{"compound": "apatite-type As3Ca5FO12", "method": "HSE06", "calculated minimum direct band gap [eV]": 6.27}